DFT results

Calculations on a freestanding sheet of 12R-lead diiodide (2 layers) with PBE+D3(BJ) yield a mean distance to the nearest neighbour of 3.240 Å, a height between the outermost atoms of 10.88 Å and a mean spacing of the layers of 7.058 Å.
Calculations on D022 niobium trialuminide (100) (I4/mmm) (7.6 Å film) with GGA-PBEsol yield a mean distance to the nearest neighbour of 2.687 Å, a distance between the film's outermost nuclei of 5.771 Å and a shortest distance between two atoms of 2.655 Å.
Calculations on Al₃As₂Sb (100) (I4̄m2) (8.3 Å film) with GGA-PBE yield a mean distance to the nearest neighbour of 2.502 Å, a distance between the film's outermost nuclei of 6.884 Å and a shortest distance between two atoms of 2.451 Å.
With LDA, we obtain for a (010)-oriented film of TiNbO₄ (about 10 Å thick ({110} on the underlying tetragonal axes), with S for the outermost O) a mean distance to the nearest neighbour of 1.979 Å, a height between the outermost atoms of 10.57 Å and a distance from a replaced site to the nearest atom of the rest of the film of 2.356 Å.
With GGA-PBE, we obtain for WMo₂Ni₂ (100) (C2/m) (11.9 Å film) a mean distance to the nearest neighbour of 2.559 Å, a distance between the film's outermost nuclei of 10.52 Å and a shortest distance between two atoms of 2.522 Å.
With GGA-PBEsol, we obtain for the (100) surface of ZrPtSi2 (Pmn21) (6.1 Å film) a mean distance to the nearest neighbour of 2.536 Å, a distance between the film's outermost nuclei of 4.318 Å and a shortest distance between two atoms of 2.442 Å.
With GGA-PBEsol, we obtain for the (100) surface of MnP (Pnma) (10.3 Å film) a mean distance to the nearest neighbour of 2.259 Å, a distance between the film's outermost nuclei of 9.566 Å and a shortest distance between two atoms of 2.248 Å.
With GGA-PBEsol, we obtain for the (100) surface of cuprostibite (dicopper antimonide) (9.9 Å film) a mean distance to the nearest neighbour of 2.527 Å, a distance between the film's outermost nuclei of 8.082 Å and a shortest distance between two atoms of 2.459 Å.
With GGA-PBE, we obtain for AlIn₅N₆ (101̄0) (P31m) (15.8 Å film) a mean distance to the nearest neighbour of 2.048 Å, a distance between the film's outermost nuclei of 14.32 Å and a shortest distance between two atoms of 1.891 Å.
With GGA-PBEsol, we obtain for ordered Ta₀.₅Nb₀.₅N (100) (Imm2) (5.8 Å film) a mean distance to the nearest neighbour of 2.062 Å, a distance between the film's outermost nuclei of 4.132 Å and a shortest distance between two atoms of 1.980 Å.
Calculations on WSiC₂ (112̄0) (R3m) (6.2 Å film) with GGA-PBEsol yield a mean distance to the nearest neighbour of 1.876 Å, a distance between the film's outermost nuclei of 4.877 Å and a shortest distance between two atoms of 1.799 Å.
Calculations on TaNb₂CN₂ (001) (Immm) (14.0 Å film) with LDA yield a mean distance to the nearest neighbour of 2.136 Å, a distance between the film's outermost nuclei of 12.32 Å and a shortest distance between two atoms of 2.063 Å.
With GGA-PBE, we obtain for double perovskite LiLa₂RuO₆ (010) (5.8 Å film) (remark: not the ground state) a mean distance to the nearest neighbour of 1.994 Å, a distance between the film's outermost nuclei of 4.949 Å and a shortest distance between two atoms of 1.862 Å.
With GGA-PBEsol, we obtain for tetragonal rutile vanadium dioxide (100) (4.5 Å film) a mean distance to the nearest neighbour of 1.790 Å, a distance between the film's outermost nuclei of 4.146 Å and a shortest distance between two atoms of 1.787 Å.
With LDA, we obtain for Cd₂ZnS₂Se (010) (Cm) (4.0 Å film) a mean distance to the nearest neighbour of 2.310 Å, a distance between the film's outermost nuclei of 2.666 Å and a shortest distance between two atoms of 2.206 Å.
With GGA-PBE, we obtain for the (001) surface of monoclinic ZrO2 (P21/c) (10.6 Å film) (remark: doubtful: the cells may differ in a second way, such as a distortion that only some of them made, so their differences needn't come from the stated change) a mean distance to the nearest neighbour of 2.012 Å, a distance between the film's outermost nuclei of 10.04 Å and a shortest distance between two atoms of 1.974 Å.